Calculated properties

1. CN (Pnnm): DFT (r2SCAN) elastic constant C11 698 GPa, elastic constant C12 207 GPa, elastic constant C13 145 GPa, elastic constant C22 547 GPa, elastic constant C23 88.2 GPa, elastic constant C33 1249 GPa
2. Fe₂P₂O₇·2H₂O (P2₁/c): r2SCAN+U elastic constant C11 140 GPa, elastic constant C12 41.4 GPa, elastic constant C13 35.5 GPa, elastic constant C22 87.6 GPa, elastic constant C23 45.9 GPa, elastic constant C33 118 GPa
3. Cr₂Se₃ (P3̄1c): DFT (r2SCAN) elastic constant C11 126 GPa, elastic constant C12 34.6 GPa, elastic constant C13 37.2 GPa, elastic constant C33 94.7 GPa, elastic constant C44 44.2 GPa, elastic constant C15 2.4 GPa
4. Y₃ReB₇ (Cmcm): DFT (r2SCAN) elastic constant C44 163 GPa, elastic constant C55 173 GPa, elastic constant C66 141 GPa
5. C₁₁H₁₆NO₅P (P2₁): r2SCAN+rVV10 elastic constant C46 0.9 GPa
6. Th₆Cd₂₃ (Fm3̄m): DFT (r2SCAN) elastic constant C11 106 GPa, elastic constant C12 55.3 GPa, elastic constant C44 39.3 GPa
7. Rh₄PdAl₅ (P4/mmm): DFT (r2SCAN) elastic constant C11 344 GPa, elastic constant C12 122 GPa, elastic constant C13 158 GPa, elastic constant C33 272 GPa, elastic constant C44 115 GPa, elastic constant C66 108 GPa
8. Mg₄AgGa (C2/m): DFT (r2SCAN) elastic constant C46 -2.3 GPa
9. Sc6ZrAl (Cmmm): DFT (r2SCAN) elastic constant C44 26.5 GPa, elastic constant C55 61.5 GPa, elastic constant C66 35.9 GPa
10. VP₂O₇ (P1̄): r2SCAN+U elastic constant C24 11.1 GPa, elastic constant C25 2.6 GPa, elastic constant C26 14.4 GPa, elastic constant C34 -13.7 GPa, elastic constant C35 8.7 GPa, elastic constant C36 4.1 GPa
11. Mg₂CrWO₆ (P1): r2SCAN+U elastic constant C44 116 GPa, elastic constant C55 101 GPa, elastic constant C66 99.4 GPa, elastic constant C14 -10.3 GPa, elastic constant C15 8.1 GPa, elastic constant C16 1.7 GPa
12. Ca₃Ni₂Ga₃ (Cmcm): DFT (r2SCAN) elastic constant C11 82.3 GPa, elastic constant C12 39.2 GPa, elastic constant C13 60.5 GPa, elastic constant C22 72.8 GPa, elastic constant C23 34.2 GPa, elastic constant C33 103 GPa